DFT results

When Ba2FeTaO6 (P4/mmm) (+1.6% biaxial strain in the (001) plane, other dimensions held) is calculated with PBEsol (remark: not the ground state), the magnetic moment is 0.41 μB/atom.
We ran PBEsol on InGaSb2 (P4/mmm) (+3% uniaxial strain along [110]) (remark: doubtful: the k-mesh, or the interpolation on it, may be too coarse) and found that its energy relative to the unstrained cell is 6.875 meV/atom and its uniaxial stress, positive in tension is 2.689 GPa.
When Al7P5As2 (R3m) is calculated with MACE-MPA-0 (machine-learned potential), the elastic constant C44 is 36.25 GPa, the Poisson's ratio (Hill average) is 0.305, the Vickers hardness (empirical estimate) is 6.208 GPa, the longitudinal speed of sound in a polycrystal is 7.325 km/s, the transverse speed of sound in a polycrystal is 3.877 km/s and the elastic Debye temperature is 464.7 K.
We ran r2SCAN+D3(BJ) on Ga1 In2 S1 Te2 (P4mm) (at 4 gigapascals) and found that its lattice constant a is 3.595 Å, its lattice constant c is 11.98 Å, its density is 6.291 g/cm³, its mean distance to the nearest neighbour is 2.794 Å, its shortest distance from Te to its first shell of neighbours is 2.771 Å and its longest distance from Te to its first shell of neighbours is 3.049 Å.
When Mn1 Ni5 Pd2 (I4/mmm) is calculated with PET-OMat-S (machine-learned potential), the shear modulus (Hill average) is 76.69 GPa, the Young's modulus (Hill average) is 200.7 GPa, the elastic constant C11 is 242.8 GPa, the elastic constant C12 is 140.3 GPa, the elastic constant C13 is 146.8 GPa and the elastic constant C33 is 218.5 GPa.
When Ba4 O10 Zr3 (I4/mmm) is calculated with PBEsol, the electron effective mass is 0.51 m_e.
We ran PBEsol on Fe1 Ni9 Ti2 (P4/mmm) and found that its transverse speed of sound in a polycrystal is 3.576 km/s and its elastic Debye temperature is 532.9 K.
We ran r2SCAN+rVV10 on Mo2 Se2 Te4 V1 (P3m1) and found that its lattice constant a is 3.482 Å, its lattice constant c is 21.27 Å, its density is 6.775 g/cm³, its mean distance to the nearest neighbour is 2.655 Å, its shortest distance from Mo to its first shell of neighbours is 2.713 Å and its longest distance from Mo to its first shell of neighbours is 2.714 Å.